[r2SCAN] AgCr4InSe8 (F-43m) (remark: may be too low, without LO-TO splitting): high-frequency edge of the phonon DOS = 290 1/cm
[r2SCAN] Cu4Te4Ti (I-42m): Cu-projected ⟨ω_ph⟩ = 127 1/cm, Ti-projected ⟨ω_ph⟩ = 245 1/cm, Te-projected ⟨ω_ph⟩ = 120 1/cm
[r2SCAN+U+rVV10 and HSE06] VMoO5 (Cm) (remark: signs depend on the cell's orientation): piezoelectric matrix element e31 (stress-charge form) = 0.31 C/m², piezoelectric matrix element e32 (stress-charge form) = 0.26 C/m², piezoelectric matrix element e33 (stress-charge form) = -0.42 C/m², piezoelectric matrix element e35 (stress-charge form) = -0.09 C/m²
[r2SCAN] AgAlO8Si3 (P-1), 300 K: upper cut-off frequency enclosing 50% of the integrated spectral thermal conductivity κ(ω) = 198 1/cm, upper cut-off frequency enclosing 90% of the integrated spectral thermal conductivity κ(ω) = 575 1/cm
[r2SCAN] Sr2InRuO6 (P21/c), at 300 K: upper cut-off frequency enclosing 50% of the integrated spectral thermal conductivity κ(ω) = 62 1/cm, upper cut-off frequency enclosing 90% of the integrated spectral thermal conductivity κ(ω) = 201 1/cm
[r2SCAN] FeGeRuTi (F-43m), 300 K: upper cut-off frequency enclosing 50% of the integrated spectral thermal conductivity κ(ω) = 125 1/cm, upper cut-off frequency enclosing 90% of the integrated spectral thermal conductivity κ(ω) = 240 1/cm
[r2SCAN+SOC] hexagonal barium titanium sulfide (P63/mmc), hole-type charge carriers (remark: The undoped crystal's own electrons and holes change the coefficient by 10 μV/K or more up to 10²⁰ per cm³ at 300 K, up to 10²⁰ at 600 K and up to 10²¹ at 900 K, and the second set's often at heavier doping and lower temperature too. Those values, of which some even have their sign reversed, hang on the overlap, and on giving electrons and holes the same relaxation time. r2SCAN can close a real gap. HSE06 gives these bands a gap of 0.17 eV): Seebeck coefficient at room temperature and a carrier concentration of 1e+18 cm⁻³ = -2 uV/K, Seebeck coefficient at room temperature and a carrier concentration of 1e+19 cm⁻³ = 10 uV/K, Seebeck coefficient at room temperature and a carrier concentration of 1e+20 cm⁻³ = 65 uV/K, Seebeck coefficient at room temperature and a carrier concentration of 1e+21 cm⁻³ = 76 uV/K
[r2SCAN] AcOCl (P4/nmm), at 300 K: lattice thermal conductivity = 5.5 W/(m K), isotopically pure lattice thermal conductivity = 5.6 W/(m K), phonon thermal conductivity for a grain size of 100 nm = 4.1 W/(m K), lattice heat diffusivity = 3.2 mm²/s, volumetric heat capacity at constant volume = 1.73 MJ/(m³ K), C_v-weighted anharmonic phonon linewidth as % of frequency = 1.5
[r2SCAN] B2Ca3Ni7 (R-3m): temperature coefficient of resistivity at room temperature = 0.40 % per K, ρ(77 K) = 2.9 uOhm cm, resistivity of a 8 nm nanowire along the most favorable of the three axes at room temperature = 34 uOhm cm, current-weighted electron mean free path at room temperature = 16 nm, transport relaxation time τ_tr (Drude model, 300 K) = 42 fs, electronic thermal conductivity from the Wiedemann–Franz law at room temperature = 31 W/(m K)
[HSE06+SOC] GaH2Na3O9P2 (C2/m), n-type carriers: maximum PF/τ at room temperature = 2.9 ×10¹⁰ W/(m K² s), maximum PF/τ at 600 K = 8.1 ×10¹⁰ W/(m K² s), maximum PF/τ at 900 K = 15 ×10¹⁰ W/(m K² s)
[r2SCAN] Ca6O8Zr (Fm-3m): nearest-neighbour Zr–O distance = 2.11 Å, nearest-neighbour Ca–O distance = 2.39 Å
[HSE06+SOC] fluor-topaz (Al2F2O4Si), n-type carriers: Seebeck coefficient at room temperature and a carrier concentration of 1e+18 cm⁻³ = -391 uV/K, Seebeck coefficient at room temperature and a carrier concentration of 1e+19 cm⁻³ = -201 uV/K, Seebeck coefficient at room temperature and a carrier concentration of 1e+20 cm⁻³ = -62 uV/K
[r2SCAN+SOC] Ag3S4Sb (I-42m) (remark: The undoped crystal's own electrons and holes change the coefficient by 10 μV/K or more up to 10¹⁹ per cm³ at 600 K and up to 10¹⁹ at 900 K, and the second set's often at heavier doping and lower temperature too. Those values, of which some even have their sign reversed, hang on the gap, and on giving electrons and holes the same relaxation time. r2SCAN usually makes a gap too narrow. HSE06 gives these bands a gap of 1.16 eV): Seebeck coefficient S (undoped, DOS scattering, 300 K) = -752 uV/K, Seebeck coefficient S (undoped, DOS scattering, 600 K) = -344 uV/K, Seebeck coefficient S (undoped, DOS scattering, 900 K) = -210 uV/K
[r2SCAN] CuS2Sc (P2/m): maximum polar-mode LO frequency ω_LO = 380 1/cm
[r2SCAN] cubic Laves phase Co2Sc: frequency of the most intense Raman mode = 239 1/cm
[r2SCAN+SOC] BaMg2Sn2 (P4/nmm), n-type carriers (remark: The undoped crystal's own electrons and holes change the coefficient by 10 μV/K or more up to 10²⁰ per cm³ at 300 K, up to 10²¹ at 600 K and up to 10²¹ at 900 K, and the second set's often at heavier doping and lower temperature too. Those values, of which some even have their sign reversed, hang on the overlap, and on giving electrons and holes the same relaxation time. r2SCAN can close a real gap. HSE06 gives these bands no gap): Seebeck coefficient at room temperature and a carrier concentration of 1e+18 cm⁻³ = 3 uV/K, Seebeck coefficient at room temperature and a carrier concentration of 1e+19 cm⁻³ = 3 uV/K, Seebeck coefficient at room temperature and a carrier concentration of 1e+20 cm⁻³ = 3 uV/K, Seebeck coefficient at room temperature and a carrier concentration of 1e+21 cm⁻³ = 0 uV/K